DFT results

WFe2 in Fd-3m by PBE => net magnetic moment μ 0.81 μB per atom